First-principles data

r²SCAN+rVV10 gives ZrPd5 (space group Cmmm) a formation energy from the elements of -0.63 eV/atom.

LDA predicts that YScCu2 (space group Fm-3m) has a formation energy from the elements of -0.23 eV/atom.

rev-vdW-DF2 gives PtAl4Ga (space group P4/mmm) a formation energy from the elements of -0.49 eV/atom.

LDA gives Zn2La2CuAgP4 (space group Cm) (remark: doubtful: it includes the strain energy of another functional's geometry) a formation energy from the elements of -0.75 eV/atom.